β-Si3N4(0001) bearing 6.0 NH2 groups and 6.0 NH groups per nm², reaction N-H* + SiMe3(NMe2) → N-SiMe3* + HNMe2 (first ligand exchange), surface cell area 1.50 nm² / r2SCAN+rVV10 / zero-point correction to the activation barrier (from the adsorbed state): -0.03 eV / zero-point correction to the transition-state energy (relative to the separated reactants): -0.03 eV / zero-point correction to the adsorption energy before reaction: 0.00 eV / zero-point correction to the reaction energy (from the separated reactants to the separated products): 0.04 eV
Si(100)-(2×1), with one H on each dimer atom, etch step H2O2(g) → H2O (near the surface, with no covalent bond to it) + O (on its neighbour Si), with the surface's Si-Si parted (the first reaction of H2O2 near the C-Si dimer bond of (*Si)2(*SiH)CH; C in place of the reacting Si atom), 1.18 nm² cell / r2SCAN+rVV10 / zero-point correction to the activation barrier (from the adsorbed state): -0.05 eV / zero-point correction to the transition-state energy (relative to the separated reactants): -0.02 eV / zero-point correction to the adsorption energy before reaction: 0.04 eV / zero-point correction to the reaction energy (from the separated reactants to the product): 0.01 eV
Si0.5Ge0.5(100)-(2×1), with one H on each dimer atom, reaction Si-H* + TiCl4 → Si-TiCl3* + HCl (ligand exchange on a hydrogen-ended surface), 1.22 nm² cell / r2SCAN+rVV10 (remark: one random arrangement of the alloy) / zero-point correction to the activation barrier (from the adsorbed state): -0.08 eV / zero-point correction to the transition-state energy (relative to the separated reactants): -0.07 eV / zero-point correction to the adsorption energy before reaction: 0.02 eV / zero-point correction to the reaction energy (from the separated reactants to the separated products): -0.05 eV
α-cristobalite SiO2(101) with 4.9 single silanols per nm², etch step (*O)3Si(SH) + HF(g) → (*O)3SiF + H2S(g) (HF replacing SH), 1.63 nm² cell / r2SCAN+rVV10 / zero-point correction to the activation barrier (from the adsorbed state): -0.09 eV / zero-point correction to the transition-state energy (relative to the separated reactants): -0.03 eV / zero-point correction to the adsorption energy before reaction: 0.06 eV / zero-point correction to the reaction energy (from the separated reactants to the separated products): -0.03 eV
Ge(110):H, reaction PH3(g) + H* → PH2* + H2(g) (exchange with a surface group; the two bonds swap partners) at a surface Ge atom, surface cell area 1.36 nm² / r2SCAN+rVV10 / zero-point correction to the activation barrier (from the adsorbed state): -0.08 eV / zero-point correction to the transition-state energy (relative to the separated reactants): -0.05 eV / zero-point correction to the adsorption energy before reaction: 0.03 eV / zero-point correction to the reaction energy (from the separated reactants to the separated products): -0.09 eV
4H-SiC(0001):H (1 H per top Si), etch step (*C)3SiH + H2O(g) → (*C)2SiH(OH) + *CH (H2O breaking the Si-C back bond), 0.98 nm² supercell / r2SCAN+rVV10 (remark: on the hexagonally stacked one of this polytype's two terraces) / zero-point correction to the activation barrier (from the adsorbed state): -0.01 eV / zero-point correction to the transition-state energy (relative to the separated reactants): 0.00 eV / zero-point correction to the adsorption energy before reaction: 0.01 eV / zero-point correction to the reaction energy (from the separated reactants to the product): 0.12 eV
AlF3 (amorphous), ligand transfer F* + SiCl4 → Cl* + SiFCl3, which hands Cl to a top Al atom (originally bonded to 5 F), surface unit cell of 1.39 nm² / r2SCAN+rVV10 (remark: one site of one small amorphous model) / zero-point correction to the activation barrier (from the adsorbed state): -0.01 eV / zero-point correction to the transition-state energy (relative to the separated reactants): 0.01 eV / zero-point correction to the adsorption energy before reaction: 0.02 eV / zero-point correction to the reaction energy (from the separated reactants to the separated products): 0.00 eV
monolayer MoS2, with one top S in 16 missing, etch step HBr(g) → Br (on 1 Mo) + H (on 2 Mo) (HBr splitting its H-Br bond, starting over Mo and S), 1.40 nm² cell / r2SCAN+rVV10 / zero-point correction to the activation barrier (from the adsorbed state): -0.10 eV / zero-point correction to the transition-state energy (relative to the separated reactants): -0.07 eV / zero-point correction to the adsorption energy before reaction: 0.02 eV / zero-point correction to the reaction energy (from the separated reactants to the product): 0.06 eV